First-principles data

Q: What does r²SCAN give for Zn substituting for Ni in Ni2AuSn4 (space group R-3m) (1 in 8)?
A: The lattice constant a is 4.275 Å, the lattice constant c is 26.69 Å, the mean distance from the doped site to its 8 nearest neighbours is 2.764 Å and the change in volume per atom is 2.163 %.

Task: estimate the r²SCAN result for a Cd_Zn center in MgHg2Zn2Se5 (space group #119) (1 in 10).
Answer: lattice constant a 4.194 Å, lattice constant c 29.84 Å, mean distance from the doped site to its 4 nearest neighbours 2.651 Å and change in volume per atom 0.942 %

Task: estimate the r²SCAN result for an Au_Ni center (site 1 of 2) in Co7PdNi2 (space group #156) (12.5% Au).
Answer: lattice constant a 2.531 Å, lattice constant c 20.50 Å, mean distance from the doped site to its 12 nearest neighbours 2.559 Å and change in volume per atom 1.688 %

Task: estimate the r²SCAN result for a Lu_Y center (next to 3 As and 3 Te) in Y8As3Te4Se (space group #166) (1 in 16).
Answer: lattice constant a 8.378 Å, lattice constant c 21.16 Å, mean distance from the doped site to its 6 nearest neighbours 2.963 Å and change in volume per atom -0.433 %

Q: What does r²SCAN give for an Al_Pt center (next to 11 Cu and 1 Pt) in Pt3Cu8 (space group #12) (1 in 9)?
A: The lattice constant a is 8.220 Å, the lattice constant b is 3.696 Å, the lattice constant c is 9.443 Å, the mean distance from the doped site to its 12 nearest neighbours is 2.588 Å and the change in volume per atom is -0.428 %.

Task: estimate the r2SCAN+D3(BJ) result for a Sb_Sn center in SnPt2S4Se2 (space group #156) (1 in 4).
Answer: lattice constant a 3.640 Å, lattice constant c 16.48 Å, mean distance from the doped site to its 6 nearest neighbours 2.664 Å and change in volume per atom 0.432 %

Q: What does r²SCAN give for a Cu_Mg center in MgCd2HgS4 (space group #121) (1 in 4)?
A: The lattice constant a is 5.772 Å, the lattice constant c is 11.72 Å, the mean distance from the doped site to its 4 nearest neighbours is 2.299 Å and the change in volume per atom is -1.640 %.

Task: estimate the r²SCAN result for ZrTi2In5 (space group #139).
Answer: lattice constant a 4.287 Å, lattice constant c 17.92 Å, density 7.673 g/cm³, mean distance to the nearest neighbour 2.944 Å and shortest distance between two atoms 2.915 Å

Q: What does r²SCAN give for a Cr_Ti center (12-fold site) in Ti5Te4 (space group #87) (1 in 15)?
A: The lattice constant a is 10.12 Å, the lattice constant c is 3.801 Å, the mean distance from the doped site to its 12 nearest neighbours is 2.847 Å and the change in volume per atom is -0.351 %.

Q: What does PBEsol give for a (100) thin film of CrRh3 (about 8 Å thick)?
A: The lattice constant a is 3.741 Å, the lattice constant b is 7.465 Å, the mean distance to the nearest neighbour is 2.541 Å and the height between the outermost atoms is 5.495 Å.

Task: estimate the r²SCAN result for a Pb_Ni center in rhombohedral LaNiO3 (1 in 8).
Answer: lattice constant a 5.516 Å, lattice constant c 13.26 Å, mean distance from the doped site to its 6 nearest neighbours 2.118 Å and change in volume per atom 4.679 %

Task: estimate the PBEsol result for a (100) thin film of ScZrIn (about 8 Å thick).
Answer: lattice constant a 3.288 Å, lattice constant b 12.28 Å, mean distance to the nearest neighbour 3.021 Å and height between the outermost atoms 6.685 Å

Task: estimate the HSE06 result for Cd2InAl3O8 (space group #8).
Answer: lattice constant a 17.92 Å, lattice constant b 3.202 Å and lattice constant c 5.571 Å

Q: What does r²SCAN give for Sc2CoGa (space group #123)?
A: The lattice constant a is 3.234 Å and the lattice constant c is 6.605 Å.

Q: What does r²SCAN give for copper (Cu) (space group #12)?
A: The lattice constant a is 4.368 Å, the lattice constant b is 2.522 Å and the lattice constant c is 6.394 Å.

Task: estimate the HSE06 result for La3Y2LuO9 (space group P3m1).
Answer: lattice constant a 6.105 Å and lattice constant c 9.428 Å

Q: What does r²SCAN give for AuCu3 (space group #47)?
A: The lattice constant a is 2.733 Å, the lattice constant b is 3.502 Å, the lattice constant c is 5.459 Å, the density is 12.32 g/cm³, the mean distance to the nearest neighbour is 2.541 Å and the shortest distance between two atoms is 2.473 Å.

Task: estimate the r²SCAN result for a Mg_In center in InAlB2P4 (space group #25) (1 in 4).
Answer: lattice constant a 3.472 Å, lattice constant b 7.048 Å, lattice constant c 5.439 Å, mean distance from the doped site to its 4 nearest neighbours 2.431 Å and change in volume per atom -1.219 %

Q: What does PBEsol give for a N_S center (site 3 of 9) in a sheet of Hf3Zr2S9Te (1 in 18)?
A: The lattice constant a is 3.588 Å, the lattice constant b is 15.81 Å, the height between the outermost atoms is 3.586 Å, the mean distance from the doped site to its 3 nearest neighbours is 2.035 Å and the change in area per atom is -0.955 %.

Task: estimate the r²SCAN result for Hg substituting for Ga (site 3 of 3) in Ga6AlAs7 (space group I-4m2) (8.33% Hg).
Answer: lattice constant a 4.007 Å, lattice constant c 40.29 Å, mean distance from the doped site to its 4 nearest neighbours 2.607 Å and change in volume per atom 1.451 %

Q: What does r²SCAN give for a Zr_Hf center (next to 2 Au, 6 Hf and 5 Zn) in Hf4AuZn3 (space group #25) (1 in 16)?
A: The lattice constant a is 3.304 Å, the lattice constant b is 4.159 Å, the lattice constant c is 10.79 Å, the mean distance from the doped site to its 13 nearest neighbours is 3.081 Å and the change in volume per atom is 0.235 %.

Task: estimate the r2SCAN+rVV10 result for SnZnS2 (space group P63mc).
Answer: lattice constant a 3.802 Å and lattice constant c 14.88 Å

Q: What does HSE06 give for CdInGaO4 (space group #8)?
A: The lattice constant a is 10.85 Å, the lattice constant b is 6.171 Å and the lattice constant c is 6.387 Å.

Task: estimate the r²SCAN result for a Na_Ca center in SrCaAg3 (space group #63) (1 in 6).
Answer: lattice constant a 4.058 Å, lattice constant b 27.94 Å, lattice constant c 4.691 Å, mean distance from the doped site to its 7 nearest neighbours 3.176 Å and change in volume per atom -0.602 %

Task: estimate the r²SCAN result for Si substituting for Ga (10-fold site) in ScFeGa3 (space group Pm-3m) (1 in 18).
Answer: lattice constant a 6.102 Å, mean distance from the doped site to its 10 nearest neighbours 2.650 Å and change in volume per atom -0.429 %

Q: What does PBEsol give for Y3Mn2Ge7 (space group #10)?
A: The lattice constant a is 4.211 Å, the lattice constant b is 4.220 Å and the lattice constant c is 12.53 Å.

Q: What does r²SCAN give for Ta2CrMn8Al (space group #156) (remark: doubtful)?
A: The lattice constant a is 4.880 Å and the lattice constant c is 7.765 Å.

Task: estimate the r²SCAN result for ZnCdTe2 (space group #156).
Answer: lattice constant a 4.460 Å and lattice constant c 22.20 Å

Task: estimate the HSE06 result for a two-dimensional (2D) nanosheet of AsP5.
Answer: lattice constant a 3.324 Å, lattice constant b 14.24 Å and height between the outermost atoms 2.970 Å

Task: estimate the r²SCAN result for Nb substituting for Ge in β-MoGe2 (space group I4/mmm) (1 in 18).
Answer: lattice constant a 3.325 Å, lattice constant c 8.290 Å, mean distance from the doped site to its 10 nearest neighbours 2.749 Å and change in volume per atom 1.523 %

Q: What does PBEsol give for UPdCu4 (space group #216)?
A: The lattice constant a is 6.931 Å.

Task: estimate the r²SCAN result for Sc2InAlN4 (space group #123).
Answer: lattice constant a 3.155 Å and lattice constant c 8.903 Å